[DFT-HSE06] monoclinic HfO2 (space group P21/c), Ca on Hf's site next to a vacancy of O, charge -1, spin 1/2, on the O site with 3 Hf at a mean 2.08 Å, about C1 symmetry, nucleus: O with 3 Hf at 2.06 to 2.11 Å, 2.11 Å from the atom with the most spin: principal ¹⁷O hyperfine value (smallest in size) = -2.77 MHz, principal ¹⁷O hyperfine value (middle in size) = -3.30 MHz, principal ¹⁷O hyperfine value (largest in size) = -13.2 MHz, core-polarization part of the isotropic ¹⁷O hyperfine coupling = 1.43 MHz
[DFT-HSE06] ordered Hf₀.₅Zr₀.₅O₂ (space group Pc), Ga–Sc complex (Ga_Hf–Sc_Hf), polar orthorhombic phase, Hf and Zr in alternate (001) planes, charge -1, spin 1/2, about C1 symmetry, nucleus: O with 1 Ga at 2.00 Å, 1 Zr at 2.34 Å and 1 Sc at 2.41 Å, with the most spin (remark: this charge is never the stable one): principal ¹⁷O hyperfine value (smallest in size) = 74.4 MHz, principal ¹⁷O hyperfine value (middle in size) = 76.2 MHz, principal ¹⁷O hyperfine value (largest in size) = -298 MHz, core-polarization part of the isotropic ¹⁷O hyperfine coupling = 107 MHz
[DFT-HSE06] hexagonal La₂O₃, substitutional Sc on the La site, charge +1, spin 1/2, about Cs symmetry, nucleus: O with 4 La at 2.38 to 2.46 Å, 3.0 Å from the atom with the most spin, mean of 2 alike: principal ¹⁷O hyperfine value (smallest in size) = 1.34 MHz, principal ¹⁷O hyperfine value (middle in size) = 1.40 MHz, principal ¹⁷O hyperfine value (largest in size) = -9.70 MHz, core-polarization part of the isotropic ¹⁷O hyperfine coupling = 2.98 MHz
[DFT-HSE06] α-Al₂O₃, substitutional Os on the Al site, charge +3, spin 1, about C1 symmetry, nucleus: O with 1 Os at 1.84 Å and 3 Al at 1.94 to 2.19 Å, 1.84 Å from the atom with the most spin: principal ¹⁷O hyperfine value (smallest in size) = 6.04 MHz, principal ¹⁷O hyperfine value (middle in size) = 7.62 MHz, principal ¹⁷O hyperfine value (largest in size) = -25.1 MHz, core-polarization part of the isotropic ¹⁷O hyperfine coupling = 7.57 MHz
[DFT-HSE06] α-quartz GeO₂, substitutional Al on the Ge site, charge 0, spin 1/2, about C1 symmetry, nucleus: O with 1 Al at 1.72 Å and 1 Ge at 1.72 Å, 2.68 Å from the atom with the most spin (remark: HSE06, which gave the structure, may spread the hole too far): principal ¹⁷O hyperfine value (smallest in size) = 5.35 MHz, principal ¹⁷O hyperfine value (middle in size) = 5.43 MHz, principal ¹⁷O hyperfine value (largest in size) = -57.0 MHz, core-polarization part of the isotropic ¹⁷O hyperfine coupling = 17.5 MHz
[DFT-HSE06] cubic Y2O3 (space group Ia-3), vacancy of Y next to interstitial H, charge -1, spin 1/2, on the Y site with 6 O at a mean 2.28 Å, about C1 symmetry, nucleus: O with 3 Y at 2.29 to 2.39 Å, with the most spin (remark: this charge is never the stable one): principal ¹⁷O hyperfine value (smallest in size) = 84.1 MHz, principal ¹⁷O hyperfine value (middle in size) = 85.6 MHz, principal ¹⁷O hyperfine value (largest in size) = -297 MHz, core-polarization part of the isotropic ¹⁷O hyperfine coupling = 108 MHz
[DFT-HSE06] monoclinic ZrO₂ (space group P2₁/c), Ca–Ti complex (Ca_Zr–Ti_Zr), charge -1, spin 1/2, about C1 symmetry, nucleus: O with 3 Zr at 2.05 to 2.18 Å, 2.76 Å from the atom with the most spin (remark: this charge is never the stable one): principal ¹⁷O hyperfine value (smallest in size) = 0.39 MHz, principal ¹⁷O hyperfine value (middle in size) = 0.45 MHz, principal ¹⁷O hyperfine value (largest in size) = -8.50 MHz, core-polarization part of the isotropic ¹⁷O hyperfine coupling = 2.31 MHz
[DFT-HSE06] alpha-quartz SiO₂, Ir interstitial, charge 0, spin 1/2, about C1 symmetry, nucleus: O with 2 Si at 1.61 Å, 3.35 Å from the atom with the most spin: principal ¹⁷O hyperfine value (smallest in size) = -2.34 MHz, principal ¹⁷O hyperfine value (middle in size) = -2.39 MHz, principal ¹⁷O hyperfine value (largest in size) = -3.83 MHz, core-polarization part of the isotropic ¹⁷O hyperfine coupling = 0.15 MHz